[r²SCAN+rVV10] tetragonal Tl5Cs3 (space group P4/mmm): highest plasma frequency = 3.04 eV, ratio of the highest to the middle plasma frequency = 2.5
[r²SCAN+rVV10] trigonal Pt3IrSr4 (space group P-3m1): highest plasma frequency = 4.34 eV, ratio of the highest to the middle plasma frequency = 2.0
[r²SCAN+rVV10] monoclinic Mo2BaAs2 (space group Cm): highest plasma frequency = 1.93 eV, ratio of the highest to the middle plasma frequency = 1.8
[r²SCAN+rVV10] rhombohedral BaSi2 (space group R-3m): highest plasma frequency = 4.04 eV, ratio of the highest to the middle plasma frequency = 2.0
[r²SCAN+rVV10] orthorhombic ReZrSc2C4 (space group Immm): highest plasma frequency = 5.36 eV, ratio of the highest to the middle plasma frequency = 1.8
[r²SCAN+rVV10] hexagonal W3CsO9 (space group P6/mmm): highest plasma frequency = 4.72 eV, ratio of the highest to the middle plasma frequency = 1.7
[r²SCAN+rVV10] orthorhombic RhK2P2 (space group Cmcm): highest plasma frequency = 3.69 eV, ratio of the highest to the middle plasma frequency = 3.9
[r²SCAN+rVV10] monoclinic MoP2 (space group C2/m): highest plasma frequency = 3.70 eV, ratio of the highest to the middle plasma frequency = 1.9
[r²SCAN+rVV10] NdOs2Ir2B4 (space group P-4): highest plasma frequency = 3.78 eV, ratio of the highest to the middle plasma frequency = 3.1
[r²SCAN+rVV10] tetragonal AuZr3N (space group I4/mcm): highest plasma frequency = 3.09 eV, ratio of the highest to the middle plasma frequency = 1.2
[r²SCAN+rVV10] orthorhombic Rh3Li2B2 (space group Pbam): highest plasma frequency = 4.31 eV, ratio of the highest to the middle plasma frequency = 1.2